DFT results

Crystal, Case, Functional, Remark, Result
a free-standing (10-10) film of 6 cation layers cut from wurtzite (P63mc) AlN, "2×1 cell, with 2 NH3 taken up on each face per 31 Å² cell", r2SCAN+rVV10, not checked against measurements, "mean Bader charge of the cations in cation layer 1, counted inward from the surface and averaged over the two faces 2.42 e; mean Bader charge of the cations in cation layer 2, counted inward from the surface and averaged over the two faces 2.42 e; mean Bader charge of the cations in cation layer 3, counted inward from the surface and averaged over the two faces 2.42 e"
step in which adsorbed MoO2(CH3)Cl and adsorbed H react to give adsorbed MoO2Cl and adsorbed CH4 on Mo(321), -, harmonic transition-state theory on optB88-vdW//rev-vdW-DF2, "the same calculation in rev-vdW-DF2 missed its lab check on barriers; the saddle is only one stage's, and another may be higher; DFT didn't follow the whole path", "log10 of the forward rate coefficient in s⁻¹ per surface site at 200 °C, for unit coverages of the reactants -0.7; log10 of the forward rate coefficient in s⁻¹ per surface site at 300 °C, for unit coverages of the reactants 1.8; log10 of the forward rate coefficient in s⁻¹ per surface site at 400 °C, for unit coverages of the reactants 3.5; log10(k_rev/s⁻¹) at 300 °C, per site at unit coverages 2.9"